Computed values

Sr2AlPaO6 (I4/m) | r²SCAN | V/N: 13.3 Å³/atom
HfScCuS4 (No. 156) | r2SCAN+rVV10 | magnetic moment per atom: 0.00 Bohr magnetons per atom
NaTeO2Cl (No. 11) | HSE06 | calculated direct band gap: 4.81 eV | calculated E_gap with SO coupling: 4.38 eV | density: 3.89 g/cm³ | E_hull (compound itself excluded from the hull): 27 meV atom⁻¹
BiHg3O4I (R3) | optB86b-vdW | V/N: 26.4 Å³/atom
TiNiN2 (No. 141) | HSE06 | electronic band gap at the HSE06 level: 1.78 eV
CsAs (No. 20) | r²SCAN | magnetic moment per atom: 0.00 Bohr magnetons per atom
InSeCl (No. 160) | HSE06 | calculated band-gap energy: 2.46 eV
Sr2SbI (R-3m) | PBE | density: 4.32 g/cm³ | E_hull (compound itself excluded from the hull): -20 meV atom⁻¹ | E_coh: 3.15 eV atom⁻¹
NaNbF6 (C2/m) | r2SCAN+U | density: 2.72 g/cm³
CaAu2 (Fddd), no spin | r²SCAN | density: 11.19 g/cm³ | E_coh: 3.63 eV atom⁻¹ | DOS at E_F: 0.27 per eV per atom
Nb3B4 (No. 71) | r²SCAN | formation energy per atom: -0.84 eV atom⁻¹
CrLaO3 (No. 204) | r2SCAN+U | magnetic moment per atom: 0.00 Bohr magnetons per atom
CuMn2RbAs2 (No. 139), transition: Néel | r2SCAN+rVV10 fit to orders, mean field | T_N^MF (total-energy mapping): 1286 K
KTaTeO6 (Imma) | r2SCANh | V/N: 14.9 Å³/atom
BaFe2PdO5 (Pmma), transition: Néel | r2SCAN linear response, mean field | mean-field Néel temperature T_N from linear-response theory: 1271 K
W3Fe3C (Fd-3m) | r²SCAN | V/N: 12.5 Å³/atom